First-principles data

1. AlWO₅ (P1̄, #2): r2SCAN+rVV10 formation energy from the elements -2.5 eV atom⁻¹
2. Mn₂GeTaSe₆ (C2/m, #12): r2SCAN+rVV10 formation energy from the elements -0.7 eV atom⁻¹